crystal  space group  case  theory  remark  principal ¹⁴N hyperfine value (smallest in size) [MHz]  principal ¹⁴N hyperfine value (middle in size) [MHz]  principal ¹⁴N hyperfine value (largest in size) [MHz]  core-polarization part of the isotropic ¹⁴N hyperfine coupling [MHz]
h-boron nitride  P63/mmc  Be dopant on a B site complexed with a Be dopant on a B site, at the measured lattice, charge -1, spin 1/2, about C2 symmetry, nucleus: N with 3 B at 1.43 to 1.47 Å, 2.44 Å from the atom with the most spin, mean of 2 alike  HSE06 hybrid DFT  -  1.05  1.53  7.16  -1.91
wurtzite AlN  P63mc  Ti on Al's site next to Zr on Al's site, charge -1, spin 1/2, about Cs symmetry, nucleus: N with 3 Al at 1.87 to 1.89 Å, 1 Ti at 2.09 Å and 1 Zr at 2.59 Å, 2.59 Å from the atom with the most spin  HSE06 hybrid DFT  the ground state is unsure  2.43  -3.21  -3.63  -0.73